Crystal, Symmetry, Case, Theory, Remark, Result
"Mo(110)-(2×1)-O (θ = 1/2, 3-fold hollow sites)", -, "C atom (bonded to O, and to 2 Mo of the surface) of intact adsorbed CO, coverage 0.89 × 10¹⁴ cm⁻²", r²SCAN+rVV10, -, C–O bond length 1.16 Å; min. C-Mo bond length (to surface) 2.01 Å; longest adsorbate–surface C–Mo bond 2.54 Å; height relative to the topmost heavy atom of the surface before adsorption 0.7 Å
amorphous InGaZnO4 of low density (5.24 g/cm³), -, "Zn atom (neighbours O at 1.91, 1.96 and 2.07 Å; H at 1.59 Å; nearest metal Zn at 2.85 Å; 1.59 Å from the defect) at an O vacancy holding one H (charge -1; as H on metal; the missing O was bonded to 1 Ga and 2 Zn; nearest metals Zn at 1.6 Å, Ga at 1.7 Å, Zn at 2.1 Å, Zn at 2.8 Å and Zn at 3.7 Å)", r²SCAN, "such values missed their lab check; a learned potential made the glass; it may ionize in a larger cell; metals trap two of the electrons, and in HSE06 such forms are almost never as stable as charge +1", C_Q (e²qQ/h) of ⁶⁷Zn 21.2 MHz; electric-field-gradient (EFG) asymmetry η 0.09
Σ5 (310)[001] symmetric tilt grain boundary in diamond-cubic Si, -, -, r²SCAN, "from thin grains and few k-points, so it can be tenths of an eV off", calculated Eg 1.13 eV
"amorphous mixed oxide of indium, gallium and zinc in the atomic proportions 2:2:1", -, "Ga atom (bonded to 4 O at 1.82 to 1.86 Å), melt-quench model no. 6, without defects", LAK on r²SCAN geometries, such values missed their lab check; a learned potential made the glass, ⁷¹Ga QCC (C_Q) -17.3 MHz
"Ta-doped SnO₂ (P42/mnm, 6.25% of Sn sites substituted, 1.7×10²¹ cm⁻³)", -, "neutral dopants in a periodic supercell, undoped r2SCAN lattice parameters, without SOC", HSE06 on r²SCAN geometries, this method missed its lab check, "optical effective mass for E ∥ c (pure host, rigid bands, equal electron count) 0.376 m_0; optical effective mass perpendicular to the c axis (undoped host, rigid bands, same electron concentration) 0.463 m_0"
gaseous SnH3Et⁺, -, "doublet, in loosely held pieces, cation of: ethyltrihydridotin", ωB97X-D3(BJ), -, energy of zero-point vibrations 2.287 eV
N-decorated O vacancy near the interface of amorphous Al₂O₃ on amorphous InGa₃Zn₂O₈, -, "a-Al₂O₃ side of interface 1, d = 1.2 Å", HSE06, one site in one model; a nearby site is lower; a lower state of another sort isn't counted; includes a wider rearrangement of the stack; a lower structure may be missing; not checked against measurements, "binding energy of N relative to a free N atom (positive if bound), charge state +2 before and after binding 2.28 eV; dissociation energy for release of a free N atom, EF = E_VBM of a-InGa₃Zn₂O₈ 3.45 eV; energy released on binding a free N atom, with the Fermi level at mid-gap of amorphous InGa₃Zn₂O₈ 2.28 eV; N binding energy with EF at the conduction band edge of a-InGa₃Zn₂O₈ (free-atom reference, positive = bound) 5.48 eV"
4H-silicon carbide, P6₃mc, "v_{C}–B_{Si}, 4H polytype, charge 0, spin 1/2, on the hexagonal site of C and the quasi-cubic site of Si, about Cs symmetry, nucleus: B with 3 C at 1.63 to 1.64 Å, part of the defect, 3.54 Å from the atom with the most spin", DD-PBE0 on HSE06 geometries, -, isotropic ¹¹B hyperfine coupling constant -0.72 MHz; dipolar hyperfine coupling T of ¹¹B (A∥ = a_iso + 2T) 0.50 MHz; ¹¹B nuclear quadrupole coupling eQV_zz/h 4.02 MHz; spin-up minus spin-down electron count in the atom's Voronoi cell 0.004 electrons
dissociative electron attachment to gas-phase SbOF₂ yielding O⁻ and SbF₂, -, -, PBE0-D3(BJ)//ωB97X-D3(BJ), not checked against measurements, thermochemical threshold Eth(0 K) 1.78 eV
tetragonal (P42/nmc) Hf0.5Zr0.5O2 with P on 12.5% of the cation sites and compensating vacancies on 3.12% of the cation sites, -, "stress-free, one quasi-random Zr14Hf13P4O64 cell", HSE06 on r²SCAN+rVV10 geometries, "the same calculation in r2SCAN+rVV10 missed its lab check; the tetragonal cell is distorted, and is tetragonal only on average", relative energy with respect to the monoclinic phase -43.8 meV per formula unit
"reactant-side complex (gas-phase ligand exchange, MoOCl₃ + AlH₃ → MoH(O)Cl₂ + AlH₂Cl)", -, spin-1/2 state, ωB97X-D3(BJ), -, d(Al–Cl) for the bond formed by the reaction 3.91 Å; Al-Cl Mayer bond order (bond formed by the reaction) 0.00
gaseous RuH(PF3)3⁻, -, "singlet, anion of: hydridotris(trifluorophosphine)ruthenium", ωB97X-D3(BJ), -, Ru-H internuclear distance 1.663 Å; shortest central atom–ligand distance d(Ru–P) 2.119 Å; largest Ru–P separation between centre and ligand 2.160 Å; H-Ru-P bond angle (min.) 82 °; maximum H-Ru-P angle 178 °; smallest ∠(P–Ru–P) 96 °
reaction Ti(N(CH3)2)2Cl2* + Si* → Ti(N(CH3)2)2Cl* + SiCl* on Si-terminated C54-TiSi2(111), -, -, RPBE//rev-vdW-DF2, "the surface itself rearranges; the barrier may be too low, as DFT didn't follow the whole path", activation energy relative to the separately adsorbed reactants 0.65 eV
Cu2O(100) with 5.6 bridging OH per nm² (a model of copper's native oxide), -, "bis(tert-butylimido)bis(dimethylamido)molybdenum adsorbed, 1.43 nm² cell, gas at 10 Pa", transition-state theory on HSE06-D3(BJ)//r²SCAN+rVV10, not checked against measurements, "log₁₀ of the equilibrium fractional surface coverage of the undissociated molecule at 250 °C, reactions excluded -3.7"
pristine Ru(0001), -, "reaction Hf(NMe2)4 → Hf(NMe2)3* + NMe2* (Hf(NMe2)4 = tetrakis(dimethylamido)hafnium) at a full inhibitor layer of diethyl sulfide (bound by Et2S → C2H5S* + C2H5*; 2.5 per nm²), 1.57 nm² supercell", r²SCAN+rVV10, "not checked against measurements; a product has no bond to the surface, and might desorb; includes a rearrangement of the surface; the inhibitors move aside, over an unknown barrier", energy change of reaction from isolated reactants to adsorbed products 0.05 eV
SiGe (F-43m) at a substitutional Ga doping level of 3.7×10²⁰ cm⁻³ (Ge-site dopant fraction x = 1.56%), -, "ordered-alloy model without spin-orbit coupling, periodic arrangement of neutral dopant atoms, undoped bulk r2SCAN cell dimensions", r²SCAN, not checked against measurements, L-valley energy relative to the conduction band minimum in the undoped host 0.421 eV; dopant-induced change in the L-valley offset from the conduction band edge -0.001 eV